At the PBEsol level, the band of the O-H stretch of OH bonded to Mg and Si (one mode per cell) at the reacting site after the step Mg-O-H* + HfCl4 → Mg-O-HfCl3* + HCl (earlier: MgCp2 binds at O-H and loses Cp as CpH, then H2O replaces the grafted group's Cp with OH, releasing CpH) on α-cristobalite SiO2(101) with 4.9 single silanols per nm² (1.6 nm² cell) (remark: such values missed their lab check in r2SCAN+rVV10; the product may have lower forms) shows a vibrational frequency in the harmonic approximation of 3602 cm^-1.

According to rev-vdW-DF2, the surface reaction RhHF5* + H* ⟶ RhF5* + H2* on the Rh(111) slab (remark: this method missed its lab check; the path's real top is probably higher; probably too high; only an estimate, as no saddle converged) has an energy barrier measured from the isolated adsorbed reactants of 0.41 eV.

At the r2SCAN level, an In atom (bonded to 6 O; 3.64 Å from the defect) at an O vacancy with one H 3.2 Å away (charge -1; as H on metal; the missing O was bonded to 1 In and 2 Ga; the metals nearest to the vacant site are In at 1.7 Å, Ga at 1.7 Å, Ga at 2.2 Å, Ga at 2.6 Å and Ga at 3.5 Å) in amorphous In-Ga mixed oxide with a molar In-to-Ga ratio of 1:1 (remark: not checked against measurements; a learned potential made the glass; metals trap two of the electrons, and in HSE06 such forms are almost never as stable as charge +1; includes a lasting rearrangement of the glass; without the cell's charged background, about 0.2 eV higher per unit of positive charge; with the core hole its sign may differ) shows an initial-state indium 1s core-electron binding energy minus its mean value in the film without defects of -0.08 eV and an In 1s binding energy shift in the initial-state approximation, relative to the same atom without the defect of 0.00 eV.

According to LC-ωPBE-D3(BJ)/SMD//B3LYP-D4, Ge–Ge bond cleavage in GeH(GeH3)2-GeH3 (Ge cluster model) by H2O, assisted by NH3, in aqueous solution (3 further explicit waters, etchant at 1 mol/L, direct path with no adduct) (remark: this method missed its lab check; no saddle was found, so a constrained structure stands in for it) has a ΔG‡ of the first step (concerted Ge–O formation and Ge–Ge cleavage) measured from the separated reactants at 25 °C of 138.5 kJ mol⁻¹.

According to r2SCAN+rVV10, the reaction AlCl3(PMe3)2* + 3 H* (on O) → Al vacancy holding 3 H + AlCl3(PMe3)2(g) at a top Al atom (originally bonded to 3 O) on amorphous Al2O3 at zero adsorbate coverage (1.11 nm² cell) (remark: not checked against measurements; a state may be metastable; crowded by its periodic images; one patch of a glass that a learned potential made) has an etch product desorption energy of 1.97 eV.

At the r2SCAN+rVV10 level, one He atom in SiOₓ glass (x = 1.5, simulated as Si44O66) (at one cell's bottleneck, in a ring of 8 Si and 7 O atoms, centred 1.93 Å from the nearest atom of the undisturbed glass, closest contact He to O 2.25 Å, at the transition state) (remark: the glass is a bond-switching model) shows a He Bader charge of -0.02 e, a maximum host-atom displacement of 0.34 Å and a host strain energy of 0.17 eV.

At the r2SCAN level, an excess Y atom dissolved in porous OSG (SiCOH) at two methyl groups per three Si (charge 0, mean over cells' lowest sites) (remark: not checked against measurements; the glass is a bond-switching model) shows an E_sol (ref. bulk Y) of 0.64 eV and a solution energy with a gas-phase Y atom as reference of -3.47 eV.

At the PBEsol level, a single Co adatom on Ta(110) with Zn in a quarter of its top layer (remark: not checked against measurements; functionals disagree on its spin; the added element's arrangement is assumed) shows an adatom migration barrier for hopping in the most favorable direction of 0.953 eV and an adatom–surface atom exchange barrier, Eex of 0.728 eV.

According to harmonic transition-state theory on rev-vdW-DF2, CH3CH(CH3)OH* → CH3C(CH3)OH* + H* on Ru(0001) precovered with 1.3 dmpd nm⁻² (1.59 nm² cell, dmpd: 2,4-dimethylpentadienyl) (remark: this method missed its lab check on clean surfaces' barriers; any barrier to entering the layer is left out; may be too fast, as any rise to the separated fragments isn't counted) has a log10 of the probability of reaction per impinging gas molecule at 300 °C, provided the layer does not block it of -3.9.

At the optB86b-vdW on r2SCAN geometries level, Os dissolved in ZrB2 (P6/mmm) (rich limits set by the pure elements or spontaneous vacancies, ignoring other compounds) (remark: not checked against measurements; may not be converged with the cell's size; this route is in doubt) shows a Zr-rich equilibrium activation enthalpy of interstitial diffusion, with its most stable site as the zero of energy of 7.67 eV and a B-rich equilibrium activation enthalpy of interstitial diffusion, with its most stable site as the zero of energy of 10.60 eV.

At the r2SCAN+rVV10 level, the reaction Si-O + H2 → Si-H + H-O of one molecule with one Si-O bond in a-Zn2SiO4 (at one 1.61 Å bond picked as typical, with the attacked Si bonded to 4 O, and the leaving O to 1 Si and 2 Zn at angles of 118° and 148° to the bond) (remark: barely checked against measurements; a learned potential made the glass; other bonds change too; probably about 0.2 eV too low, to judge by coupled cluster on molecules; the search is unsure in glasses with a metal; reducing the cations instead may be far more favourable; the highest of 2 saddles; the attacked bond doesn't fully break; a higher saddle may lie on the way) shows an energy of the activated complex relative to the free gas and the bare glass of 1.85 eV and an Ea (from the molecule's lowest state next to the bond) of 1.97 eV.

At the PBEsol on HSE06 geometries level, Ca on Ga's site next to P on N's site in wurtzite GaN (P63mc) (charge 0, spin 1/2, about C3v symmetry, nucleus: Ga with 4 N at 1.91 to 2.01 Å, 5.11 Å from the atom with the most spin, mean of 3 alike) shows a ⁶⁹Ga quadrupolar coupling constant CQ of 13.1 MHz and a net unpaired spin inside the atomic Voronoi polyhedron of 0.001 electrons.